Computed values

r²SCAN+rVV10 run on clean Si-Co-Si trilayer-terminated CoSi2(111), surface Si atom (bonded to Co and Si, and to 2 O of the adsorbate; 0.4 Å above the adsorbate-free surface's top heavy atom) beside reacted O3 (split into 2 × O (on Si) and O (on Co and Si)), adsorbed at an areal density of 0.91/nm² (remark: other products may be lower) finished: d(Si–Co) = 2.16 Å, bond length d(Si-Si) = 2.54 Å, length of the Si-O bond to the adsorbed species = 1.66 Å